Computed values

[DFT-PBE] Mg4ZrSiO8 (C2/m), fixed Mg4ZrTiO8 cell: calculated smallest direct gap = 2.944 eV
[PBE+SOC] PbZnS2 (R-3m): calculated smallest direct gap = 0.833 eV